DFT results

Calculations on Ta5VPdAu in Pmm2 (3 + 3 superlattice) with DFT (r2SCAN) yield a mean separation ⟨d⟩ between palladium and its 12 closest neighbors of 2.869 Å.
With PET-OMat-S (machine-learned potential), we obtain for PdPtSi in #123 (2/2 superlattice) a ΔH$_f$ of -0.68 eV/atom.
Calculations on Hf6Ge2N in P-31m with PET-MAD-S 1.6 (machine-learned potential) yield a ΔH$_f$ of -0.50 eV/atom.
With optB86b-vdW, we obtain for BaMg$_2$Co in #63 an electronic DOS in a window of about ±0.4 eV centered on the Fermi energy of 0.987 states/eV per atom, a spin polarization around the Fermi energy of -13.36 % and a largest atomic spin magnetic moment of 0.237 μB.
With r2SCAN-L, we obtain for NpAlGa in #191 (1/1 superlattice) (remark: doubtful: it includes the strain energy of another functional's geometry) a ΔH$_f$ of -0.28 eV/atom.
With PBEsol+DMFT, we obtain for Ni6MnBi in R-3m (2 + 2 superlattice) a highest long-lived on-site d-electron moment in the paramagnetic (PM) phase of 3.562 μB and a maximum equal-time d-shell moment of 3.716 μB.
With hybrid DFT (HSE06), we obtain for ReTe$_2$ in #194 (remark: doubtful: it includes the strain energy of another functional's geometry) a ΔH$_f$ of 0.13 eV/atom.
Calculations on Sr$_2$MnZnO$_2$S$_2$ in #156 with N12-SX (remark: doubtful: the result may have an error that comes from the set-up or the analysis) yield an optical absorption threshold at 10 per micron of 4.473 eV.
With DFT (r2SCAN), we obtain for Zr$_2$Pd$_4$ZnGa in #187 (2/2 superlattice) a ρ of 9.057 g cm⁻³, an average nearest-neighbor distance of 2.650 Å, a lattice parameter a of 4.290 Å, a cell length c of 17.10 Å, a mean separation ⟨d⟩ between gallium and its 6 closest neighbors of 2.586 Å and a mean separation ⟨d⟩ between zinc and its 6 closest neighbors of 2.588 Å.
Calculations on Fe2PtPdSiGe in P4mm (1 + 1 superlattice) with MS0 yield an electronic DOS in a window of about ±0.4 eV centered on the Fermi energy of 0.383 states/eV per atom, a spin polarization around the Fermi energy of -29.98 % and a largest atomic spin magnetic moment of 2.055 μB.
Calculations on Pd$_2$Pt$_2$SiGe in #156 (2/2 superlattice) with DFT (PBEsol) yield an electronic DOS in a window of about ±0.4 eV centered on the Fermi energy of 0.319 states/eV per atom.
With MACE-MPA-0 (machine-learned potential), we obtain for Sc$_3$TiNiPt in #123 (1/1 superlattice) a G$_H$ of 36.06 GPa, an aggregate Young's modulus Y (VRH) of 96.34 GPa, an elastic stiffness constant C$_{11}$ of 142.3 GPa, an elastic stiffness constant C$_{12}$ of 63.55 GPa, an elastic stiffness constant C$_{13}$ of 84.75 GPa and an elastic stiffness constant C$_{33}$ of 129.9 GPa.
With PBEsol+D3(BJ)-ATM, we obtain for TiNbC in #164 (2/2 superlattice) a volume of 13.0 A^3/atom.
Calculations on Gd3GaO in Pm-3m with MACE-MPA-0 (machine-learned potential) yield a compression modulus of 88 GPa.
With MACE-MPA-0 (machine-learned potential), we obtain for CsGeClBr$_2$ in #99 a volume of 35.8 A^3/atom.
With DFT-LDA, we obtain for MoRu2Si2Ta in Pmm2, no. 25 (2/2 superlattice) a computed band-gap energy of 0.00 eV.
Calculations on FrKAgAuTe$_2$ in #164 (2/2 superlattice) with hybrid DFT (HSE06) yield a ΔH$_f$ of -0.73 eV/atom.
Calculations on CaNi2GeSi in P4/nmm with HISS yield a computed band-gap energy of 0.00 eV.
Calculations on Hf$_2$Al$_3$ in #43 with hybrid DFT (HSE06) yield an electronic DOS in a window of about ±0.4 eV centered on the Fermi energy of 0.378 states/eV per atom.
With PET-OMat-S (machine-learned potential), we obtain for ScNbCN in #187 (2/2 superlattice) a G$_H$ of 145.5 GPa, an aggregate Young's modulus Y (VRH) of 360.1 GPa, an ω$_{max}$(Γ) of the simulation cell of 668.5 1/cm, a Voigt-Reuss-Hill Poisson ratio ν$_{VRH}$ of 0.237, a longitudinal sound velocity v$_l$ (polycrystalline) of 8.439 km s⁻¹ and an isotropic aggregate V$_S$ of 4.954 km s⁻¹.
Calculations on MgSnPAs in #9 with hybrid DFT (HSE06) yield a harmonic mean of the directional hole effective masses of 0.259 m0.
Calculations on CeGdNiZn$_3$ in #25 (1/1 superlattice) with PET-OMat-S (machine-learned potential) yield a ΔH$_f$ of -0.35 eV/atom.
With DFT (PBEsol), we obtain for HfMn$_4$Zn in #216 an electronic DOS in a window of about ±0.4 eV centered on the Fermi energy of 1.231 states/eV per atom, a G$_H$ of 82.26 GPa, an aggregate Young's modulus Y (VRH) of 219.7 GPa, an elastic stiffness constant C$_{11}$ of 321.5 GPa, an elastic stiffness constant C$_{12}$ of 172.7 GPa and an elastic stiffness constant C$_{44}$ of 87.95 GPa.
With DFT (PBEsol), we obtain for Fe6AlGa in Pmmn (2 + 2 superlattice) a volume of 11.4 A^3/atom.
With DFT (PBEsol), we obtain for MgCdS$_2$ in #122 a volume of 23.6 A^3/atom.
Calculations on TaMoIrRh in #47 with v2-sregTM yield an electronic DOS in a window of about ±0.4 eV centered on the Fermi energy of 0.762 states/eV per atom.
With PET-OMAD-S (machine-learned potential), we obtain for NaAgCdSe$_2$ in #156 a compression modulus of 35 GPa.
With EAM (force field), we obtain for ZrTiTa2Co2 in Cmme (2 + 2 superlattice) a compression modulus of 149 GPa.
Calculations on Ti10VCr in P-62m (2 + 2 superlattice) with DFT (r2SCAN) yield a ρ of 4.753 g cm⁻³, an average nearest-neighbor distance of 2.833 Å, a lattice parameter a of 5.046 Å, a cell length c of 18.43 Å, a mean separation ⟨d⟩ between vanadium and its 12 closest neighbors of 2.867 Å and a mean separation ⟨d⟩ between chromium and its 12 closest neighbors of 2.879 Å.
Calculations on Pt$_4$Ag$_2$InGa in #123 (2/2 superlattice) with DFT (r2SCAN) yield a volume of 16.1 A^3/atom.
With DFT (r2SCAN), we obtain for Sc$_3$BiSeS in #47 (1/1 superlattice) a ρ of 5.771 g cm⁻³, an average nearest-neighbor distance of 2.699 Å, a lattice parameter a of 3.925 Å, a unit-cell parameter b of 5.645 Å, a cell length c of 11.82 Å and a mean separation ⟨d⟩ between sulfur and its 6 closest neighbors of 2.731 Å.
Calculations on TaNbMo$_6$ in #123 (1/1 superlattice) with DFT (PBEsol) yield a ΔH$_f$ of -0.10 eV/atom.